Computed values

formula	space group	case	theory	a-axis lattice constant [angstrom]	cell length c [angstrom]	theoretical density [g/cm3]	mean NN distance [angstrom]	smallest first-neighbour distance of cadmium [angstrom]	maximum first-shell Cd–neighbour separation r_max [angstrom]
BaCdBiF	P4/nmm	+1% uniaxial strain along [001]	DFT-PBE	4.697	10.07	7.138	2.880	3.036	3.321